Simulation summary

crystal, case, functional, remark, C 1s binding energy shift vs. C bonded to 3 H and C in gas-phase TEOS [eV], initial-state part of the C 1s shift (relative to C bonded to 3 H and C in gaseous Si(OEt)4) [eV], final-state (screening) part of the C 1s shift (relative to C bonded to 3 H and C in gaseous Si(OEt)4) [eV]
α-cristobalite SiO2(101) with 2.4 OSiMe3 and 2.4 OH per nm², "C atom (in a molecule with no bond to the surface; bonded to 3 H and C; one of 4 alike) of intact adsorbed Si(OEt)4, coverage 0.61 per nm²", r2SCAN ΔSCF on r2SCAN+rVV10 geometries, not checked against measurements; one of several forms of this termination, -0.73, 0.14, -0.87